| compound | symmetry | case | functional | remark | result |
|---|---|---|---|---|---|
| orthorhombic Sc3SiSe2(001) slab | Immm | 11.5 Å thick | DFT (PBEsol) | - | density of states within about 0.2 eV of the Fermi energy 0.402 states/eV per atom |
| Ti2CoCuAl4 | R-3m | neutral Cu-on-Ti antisite, 32-atom cell | rev-vdW-DF2 | - | density of states within about 0.4 eV of the Fermi energy 0.700 states/eV per atom |
| tetragonal Ga2Al3N5(110) slab | I4/mmm | 8.2 Å thick | DFT-LDA | - | E_surf 1.40 J m⁻² |
| triclinic Ba4PI5 | P-1 | Te substituting for I (site 3 of 3), substituted fraction x = 1/15 | TASK | - | computed widest gap in the density of states around E_F 2.138 eV; computed electronic gap between occupied and empty levels 0.656 eV |
| tetragonal Sc4ZrPd5 | P4/mmm | Mg substituting for Sc (site 2 of 2), 5% Mg doping | HSE06 hybrid DFT | - | density of states within about 0.4 eV of the Fermi energy 0.592 states/eV per atom |
| trigonal Ti3Cu4Al2(11-20) slab | P-3m1 | 8.5 Å thick | DFT-LDA | doubtful: it includes the strain energy of another functional's geometry | E_surf 2.23 J m⁻² |
| monoclinic Ta2MoAlN2 | P21/m | Zr substituting for Ta (site 1 of 2), substituted fraction x = 1/8 | r2SCAN meta-GGA | - | substitution energy -1.46 eV |
| orthorhombic GeSiCSn | I212121 | B substituting for C, substituted fraction x = 1/8 | HSE06 hybrid DFT | doubtful | substitution energy -0.19 eV |
| hexagonal NaY3SiS7 | P63 | neutral native Si interstitial, 24-atom host supercell | DFT-LDA | - | computed widest gap in the density of states around E_F 0.844 eV; computed electronic gap between occupied and empty levels 0.844 eV |
| Pt3S4Te2 | C2/m | P substituting for Te, 1 in 6 | r2SCAN+D3(BJ) | - | computed electronic gap between occupied and empty levels 0.000 eV |
| orthorhombic ZrCoSi3 | Cmmm | - | DFT (PBEsol) | - | lowest optical phonon frequency at Γ (imaginary shown as negative) 98.89 cm-1 |
| orthorhombic Y4PtAl3 | Pmm2 | Ir substituting for Pt, substituted fraction x = 1/4 | r2SCAN+SOC | - | density of states within about 0.4 eV of the Fermi energy 0.772 states/eV per atom |
| beta-trigermanium tetranitride | - | Li substituting for Ge, substituted fraction x = 1/18 | r2SCAN meta-GGA | - | total spin moment per cell 3 μB; largest single-site spin moment (m_max) 0.628 μB |
| CdZn3S4 | Cm | (010) surface, 5.8 Å film | DFT (PBEsol) | - | conduction band minimum below the vacuum level 3.66 eV |
| Al5NAs4 | Cm | (010) surface, 5.8 Å film | DFT-LDA | - | computed bandgap 0.49 eV |
| Sn5SiGe4 | Cm | - | GFN1-xTB (tight binding) | - | mean atomic volume 27.9 Å³ per atom |